Simulation summary

With DFT-r2SCAN, we obtain for delafossite YCuO2 (R-3m) a first-stage gravimetric O2 release capacity of 4.3 %. With DFT-r2SCAN, we obtain for a (111)-oriented surface of Heusler LiNi2Ge (spin-unpolarized) a surface energy per unit area of 1.28 J m⁻². Calculations on Th3Pt4 (R-3) with DFT-r2SCAN yield a total magnetic moment per atom of 0.00 Bohr magnetons per atom. Calculations on HfV2O6 (C2/m) with derived from the RPA on the spins' coupling (on r2SCAN+U's orbitals) (remark: too small to rank the orders) yield an E_FM − E_AFM for the lowest antiparallel configuration (RPA) of 1 meV per magnetic atom.